DFT results

We ran r2SCAN meta-GGA on AcMn2Si2 (I4/mmm) and found that its enthalpy of formation is -0.6 eV/atom.

We ran HSE06 hybrid DFT on AuGa3O6 (P2_1/c) and found that its enthalpy of formation is -1.4 eV/atom.

When Mn4ZnGa (P3m1) is calculated with r2SCAN meta-GGA, the enthalpy of formation is -0.1 eV/atom.

We ran r2SCAN meta-GGA on BaCdPF (P4/nmm) and found that its enthalpy of formation is -2.0 eV/atom.

We ran r2SCAN meta-GGA on ZnAl2S4 (Cc) and found that its enthalpy of formation is -1.1 eV/atom.

When NdRu2O5 (Pnma) is calculated with r2SCAN meta-GGA, the enthalpy of formation is -1.9 eV/atom.

We ran r2SCAN+rVV10 on FeHfNS2 (P-3m1) and found that its enthalpy of formation is -1.2 eV/atom.

Measurements on VO2 (P42/mnm) find a formation enthalpy of -713 kJ/mol (tetragonal). When rutile VO2 is calculated with r2SCAN+U, the enthalpy of formation is -2.5 eV/atom.

When LiFe2Pt9 (P4/mmm) is calculated with r2SCAN meta-GGA, the enthalpy of formation is -0.3 eV/atom.

When ScIn3S6 (C2/m) is calculated with r2SCAN+rVV10, the enthalpy of formation is -1.1 eV/atom.

When CoGa5 (I4/mcm) is calculated with r2SCAN meta-GGA, the enthalpy of formation is -0.1 eV/atom.

We ran rev-vdW-DF2 on Cs2Sn2Se3 (P2_13) and found that its enthalpy of formation is -0.8 eV/atom.

We ran r2SCAN meta-GGA on VCr3Ni3 (Cm) and found that its enthalpy of formation is -0.1 eV/atom.

When NaBaTi4VTcO14 (R3) is calculated with r2SCAN+U, the enthalpy of formation is -2.8 eV/atom.

We ran r2SCAN+rVV10 on LaBiZnO4 (Pca2_1) and found that its enthalpy of formation is -2.3 eV/atom.

We ran r2SCAN+rVV10 on AgSiTe2 (P-1) and found that its enthalpy of formation is -0.1 eV/atom.